{"formula": "C2H2 on the (10-11) surface of ruthenium", "xc": "rev-vdW-DF2", "nearest-neighbour C_ads–Ru_surf distance [Å]": 2.12, "adsorbate C–H bond length [Å]": 1.10, "d(C–C) in the adsorbate [Å]": 1.44}